Calculated properties

revPBE run on CoInNi [P3m1] finished: electronic DOS in a window of about ±0.4 eV centered on the Fermi energy = 1.180 states/eV per atom, maximum site-projected spin moment = 1.569 μB
rigid-ion Morse (force field) run on reidite (ZrSiO4) [I41/a], -2% biaxial strain in the (100) plane finished: E(ε) − E(0) = 12.99 meV/atom, average in-plane stress (σ_xx + σ_yy)/2 (tensile > 0) = -10.91 GPa
DFT-PBEsol run on PbTaO3 [Pm-3m, no. 221] finished: E_f = -2.14 eV per atom
PBE+U run on NaCr11O17 [R3m] finished: net magnetization = 1.14 μ_B/atom
DFT-PBEsol run on ZrSi3O8 [P-4m2] finished: calculated E_g^dir = 4.806 eV
DFT-PBE run on La2ScAlO6 [P4/mmm] finished: average electron effective mass = 0.59 m_e
GW (G₀W₀@LDA) run on SrTiO3 [Amm2, no. 38] finished: calculated bandgap energy = 3.67 eV; vs observed: SrTiO3 (perovskite, Pm-3m): band gap 3.1 eV (indirect)
EAM (force field) run on TiNiCu [I4mm], +2% uniaxial strain along [110], other dimensions held (remark: doubtful: it relaxed to a cell whose proportions differ from the given one's by over 8%) finished: E(ε) − E(0) = 3.636 meV/atom, axial stress under uniaxial loading (tensile positive) = 4.160 GPa
rigid-ion Morse (force field) run on Mg3ZnSn2O8 [R-3m, no. 166] finished: V/N = 11.5 Å3/atom
DFT-PBE run on orthorhombic PtSi [Pnma], +3% shear strain between [001] and [100] finished: average nearest-neighbor distance = 2.433 Å, shortest Si–neighbor distance in the first coordination shell = 2.410 Å, longest Si bond length in the first coordination shell = 2.895 Å
DFT-r2SCAN run on Ti6GaSb [P-6m2, no. 187], at 7.5 GPa finished: a = 5.681 Å, lattice constant c = 4.609 Å, density ρ = 6.170 g/cc, average nearest-neighbor distance = 2.820 Å, shortest Sb–neighbor distance in the first coordination shell = 2.833 Å, longest Sb bond length in the first coordination shell = 2.840 Å
PBE+D3(BJ) run on AlB3N4 [Imm2, no. 44], at 1 GPa (remark: doubtful) finished: average electron effective mass = 0.89 m_e
PBE0@PBE run on GaB3N3P [Cm] finished: calculated E_g^dir = 3.201 eV
PET-OMAD-S (machine-learned potential) run on PbCl2, ultrathin sheet, +0.5% uniaxial strain along a shortest lattice vector finished: E(ε) − E(0) = 0.052 meV/atom, uniaxial stress (tension positive) = 0.068 N/m
DFT-PBE run on FeScO3 [R32, no. 155] (remark: not the ground state) finished: net magnetization = 1.00 μ_B/atom
DFT-PBEsol run on PdF2-type MgF2, at 10 GPa finished: lowest zone-centre optic mode frequency (negative when imaginary) = 106.5 cm^-1, ⟨ε_∞⟩ = 2.111, directionally averaged long-wavelength refractive index = 1.453, refractive index difference n_e − n_o = 0.000; vs observed: MgF2 (P42/mnm) at ambient pressure: refractive index 1.38 (at 500 nm), size of the birefringence 0.012 (single crystal, at 589.3 nm); MgF2 (rutile, P42/mnm) at ambient pressure: electronic permittivity 1.9
r²SCAN+D3(BJ) run on α-BeCl2, +1.2% biaxial strain in the (001) plane finished: longest Cl bond length in the first coordination shell = 2.026 Å, lattice strain Δd/d_0 of the (001) planes = -0.122 %
DFT-PBE run on Zn2HfSnO6 [R3], +0.8% biaxial strain in the (10-10) plane (remark: doubtful) finished: harmonic average of the effective mass of holes over crystal directions = 4.162 m_e
rev-vdW-DF2 run on Sn2TeSe [Pmc21] finished: V/N = 30.0 Å3/atom
SevenNet-0 (machine-learned potential) run on FePt3 [P4/mmm], +1.6% uniaxial strain along [001] finished: E(ε) − E(0) = 1.203 meV/atom, axial stress under uniaxial loading (tensile positive) = 1.724 GPa
DFT-PBE run on A15 V3As, +1.5% biaxial strain in the (110) plane, other dimensions held (remark: without LO-TO splitting) finished: highest phonon wavenumber at q = 0 (without LO–TO splitting) = 274 cm^-1
DFT-r2SCAN run on Mg3ZnO4 [Pm-3m, no. 221], at 15 GPa (remark: without LO-TO splitting) finished: highest phonon wavenumber at q = 0 (without LO–TO splitting) = 590 cm^-1
PBE+D4 run on Hg2Cd [I4/mmm, no. 139] finished: electronic DOS in a window of about ±0.2 eV centered on the Fermi energy = 0.306 states/eV per atom
WC run on MgLu [Pm-3m, no. 221], on the lattice of MgLa finished: calculated bandgap energy = 0.00 eV